Simulation summary

Crystal & Symmetry & Theory & Volume [Å³/atom] \\
\hline
HfTi3As2 & I4mm & r2SCAN meta-GGA & 16.6 \\